First-principles data

clean Cu(111), reaction HfI4 → HfI3* + I* at a full inhibitor layer of butylphosphonic acid (bound by BuPO3H2 → PC4H10O3* + ½ H2; 5.4 per nm²), less one molecule per cell,, 1.48 nm² of surface per supercell / optB88-vdW//r²SCAN+rVV10 (remark: not checked against measurements; the inhibitors move aside, over an unknown barrier; the reference layer relaxed to a lower form) / reaction energy to the adsorbed products, relative to the separated reactants: -0.67 eV
methylated a-SiO$_2$ representing SiOCH, with surface densities of 2.8 nm⁻² for Si-CH$_3$ and 1.4 nm⁻² for OH, reaction O-H* + Cu(hfac)2 → O-Cu(hfac)* + Hhfac (Cu(hfac)2 = bis(hexafluoroacetylacetonato)copper), 2.90 nm² of surface per supercell / ωB97M-V//r²SCAN+rVV10 (remark: not checked against measurements; one patch of a glass that a learned potential made; the slab may have a lower form) / reaction energy from the separated reactants to the separated products: 0.37 eV